r2SCAN+rVV10 gives the reaction Al(HCOO)* + 2 F* → AlF2(HCOO)(g) at the added Al atom (originally bonded to 5 F) on defective α-AlF$_{3}$(01$\bar{1}$2) surface with one AlF$_{3}$ added as an ad-unit (1.92 nm² surface cell) (remark: not checked against measurements; a state may be metastable) a desorption energy of the etch product of 3.39 eV.